## amorphous SiO2 with 4.1 OH/nm², band of the O-H stretch of weakly hydrogen-bonded OH bonded to Si (2 modes per cell) at the reacting site after the step O-H* + O-MoCl4* → (O)2MoCl3* + HCl (earlier: MoCl5 binds at O-H and loses Cl as HCl), 1.5 nm² cell
PBEsol results
remark: not checked against measurements; one small patch, and a learned potential made the glass; the product may have lower forms
infrared intensity (per cell, field normal to the surface): 200 km/mol

## hydrogen-terminated silicon (110) with one hydrogen atom on every surface atom, band of the Si-H stretch of SiH bonded to three Si (the higher in wavenumber of 2 such; one mode per cell) at the reacting site after the step Si-H* + SiMe3(NMe2) → Si-SiMe3* + HNMe2, 1.3 nm² cell
PBEsol results
remark: not checked against measurements; the product may have lower forms; rough, from few k-points
infrared intensity (per cell, summed over both in-plane directions): 29 km/mol